Calculated properties

When Mg2GaCr3S8 [R-3m] is calculated with HSE, the calculated least direct gap is 2.38 eV and the calculated band gap with spin-orbit coupling is 2.37 eV. We ran HSE06+D3 on CsPrCdTe3 [Cmcm] (remark: 4f levels left out) and found that its calculated least direct gap is 2.12 eV and its calculated band gap with spin-orbit coupling is 1.75 eV. When K2NaAlAs2 [Ibam] is calculated with PBE0, the calculated least direct gap is 2.66 eV, the density is 2.82 g/cm³ and the energy above competing phases is -57 meV/atom. Experimentally, K2NaAlAs2 (Ibam) has a density of 2.85 g/cm³ (orthorhombic, X-ray density). When Li2PO2N [Cmc2_1] is calculated with HSE06+D3, the calculated least direct gap is 7.95 eV, the density is 2.76 g/cm³ and the energy above competing phases is -5 meV/atom. We ran HSE on Zn2Ge2SbAs3 [C2] and found that its calculated least direct gap is 0.83 eV and its calculated band gap with spin-orbit coupling is 0.71 eV. When AgBiBr4 [P2/m] is calculated with HSE, the calculated least direct gap is 2.48 eV. When orthorhombic ZnSnN2 [Pna21] is calculated with HSE, the calculated least direct gap is 1.36 eV and the calculated band gap with spin-orbit coupling is 1.36 eV. When La5O2NS4 [C2/m] is calculated with HSE, the calculated least direct gap is 2.76 eV and the calculated band gap with spin-orbit coupling is 2.27 eV. When MnTaO4 [I4_1md] is calculated with HSE, the calculated least direct gap is 2.66 eV and the calculated band gap with spin-orbit coupling is 2.65 eV. We ran HSE on Rb2MgCl4 [I4/mmm] and found that its calculated least direct gap is 6.46 eV. We ran HSE on BaPb3O4 [P-62c] and found that its calculated least direct gap is 2.91 eV. When Ag2ZnSnTe4 [I-4] is calculated with HSE, the calculated least direct gap is 0.90 eV, the calculated band gap with spin-orbit coupling is 0.67 eV, the density is 5.83 g/cm³ and the energy above competing phases is -13 meV/atom.